First-principles data

Task: estimate the r2SCAN+rVV10 result for a free-standing ZrO₂ slab (parent phase: antipolar orthorhombic Pbca, orientation: (001), cation layers: 6) (clean slab, indexed to a 10.1 × 5.3 × 5.1 Å bulk cell) (remark: not checked against measurements).
Answer: ECN of cation layer 1 from each surface, averaged over the two sides 4.9, ECN of cation layer 2 from each surface, averaged over the two sides 6.7 and ECN of cation layer 3 from each surface, averaged over the two sides 6.8

Task: estimate the r2SCAN+rVV10 result for an isolated slab with 12 metal-atom layers built from bulk ferroelectric Pca21 Hf₀.₅Zr₀.₅O₂ in the (001) orientation (spontaneous polarization along c, Hf and Zr on alternating atomic planes, 1 F⁻ per 26 Å² added at the positive surface with an equal number of O exchanged for F at the negative one) (remark: not checked against measurements).
Answer: eff. coordination no., cation layer 1 from the positive-polarization side 5.3, eff. coordination no., cation layer 2 from the positive-polarization side 6.9, eff. coordination no., cation layer 3 from the positive-polarization side 6.8, eff. coordination no., cation layer 4 from the positive-polarization side 6.8, eff. coordination no., cation layer 5 from the positive-polarization side 6.8 and eff. coordination no., cation layer 6 from the positive-polarization side 6.8

Q: What does r2SCAN+rVV10 give for a free-standing (112) film of 8 cation layers cut from tetragonal (P42/nmc) HfO2 (indexed on a 3.6 × 3.6 × 5.2 Å cell, with 3 HF taken up on each face per 36 Å² cell) (remark: not checked against measurements; it may have no barrier to the lower form; only metastable)?
A: The ECN of cation layer 1 from each surface, averaged over the two sides is 6.5, the ECN of cation layer 2 from each surface, averaged over the two sides is 6.0, the ECN of cation layer 3 from each surface, averaged over the two sides is 6.4 and the ECN of cation layer 4 from each surface, averaged over the two sides is 6.35.

Task: estimate the r2SCAN+rVV10 result for an unsupported (112) thin film of I41/amd anatase TiO₂ with a thickness of 6 metal-atom layers (pristine surfaces, ε_biaxial = -2%) (remark: not checked against measurements).
Answer: ECN of cation layer 1 from each surface, averaged over the two sides 4.2, ECN of cation layer 2 from each surface, averaged over the two sides 5.9 and ECN of cation layer 3 from each surface, averaged over the two sides 6.0

Q: What does r2SCAN+rVV10 give for a free-standing (100) film of 3 cation layers cut from body-centred tetragonal (P42/mnm) GaN (clean slab, indexed to a 5.5 × 5.5 × 3.2 Å bulk cell) (remark: not checked against measurements)?
A: The ECN of cation layer 1 from each surface, averaged over the two sides is 3.3 and the ECN of cation layer 2 from each surface, averaged over the two sides is 3.8.